Simulation summary

r2SCAN meta-GGA gives Au on Hf's site in monoclinic HfO2 [P21/c] (charge -3, Au relaxed off the site, like an interstitial beside a vacancy) a distance from Au to O (the 7th nearest O among the neighbors of Au and of its starting site) of 3.50 Å and a stretching force constant between Au and O (the 7th nearest O among the neighbors of Au and of its starting site) of -0.2 eV/Å².